{"compound": "interstitial B at the Σ5 (210)[001] symmetric tilt grain boundary in CsCl-type NiAl", "system": "one B atom per 0.37 nm² of boundary, pulled along its normal at 0 K with the lateral lattice held, 88-site bicrystal 5.7 Å across at its narrowest with boundaries 14 Å apart", "method": "RPBE", "remark": "not checked against measurements; too small to tell from the scatter between runs", "change in the ideal tensile strength from the clean boundary's [%]": 0.5}
{"compound": "substitutional ruthenium impurity at the Σ5 (210)[001] symmetric tilt grain boundary in face-centered cubic copper", "system": "one Ru atom per 0.14 nm² of boundary, pulled along its normal at 0 K with the lateral lattice held, 30-site bicrystal 3.6 Å across at its narrowest with boundaries 12 Å apart", "method": "RPBE", "remark": "not checked against measurements", "change in the ideal tensile strength from the clean boundary's [%]": 14.9}
{"compound": "Sn substituting for Au at the Σ9 (221)[1-10] symmetric tilt grain boundary in fcc Au", "system": "one Sn atom per 0.51 nm² of boundary, pulled along its normal at 0 K with the lateral lattice held, 76-site bicrystal 5.8 Å across at its narrowest with boundaries 13 Å apart", "method": "RPBE", "remark": "not checked against measurements; too small to tell from the scatter between runs", "change in the ideal tensile strength from the clean boundary's [%]": 0.8}